DFT results

compound; case; theory; remark; adsorption energy (negative if bound) [eV]
PH3 adsorbate on Si–CH3-functionalized α-cristobalite SiO2(101) (Si–CH3: 4.9 nm⁻²); associative (non-dissociative) adsorption at 0.61 nm⁻²; rev-vdW-DF2//r2SCAN+rVV10; not checked against measurements; -0.17
NH3 adsorbed on a (0001) ruthenium surface already carrying 1.9 ethylcyclopentadienyl ligands per square nanometer; surface cell area 1.59 nm²; optB88-vdW//rev-vdW-DF2; the same calculation in rev-vdW-DF2 missed its lab check on clean surfaces; -0.80
SiH4 on a clean Si(111) slab with a (2×2) adatom–rest-atom structure; associative (non-dissociative) adsorption at 0.65 nm⁻²; r2SCAN+rVV10; this method missed its lab check; -0.25
NH3 adsorbate on a (111) diamond face whose top carbon atoms each carry one hydrogen atom; associative (non-dissociative) adsorption at 1.14 nm⁻²; CCSD(T)-corrected RPA+rSE//r2SCAN+rVV10; not checked against measurements; -0.10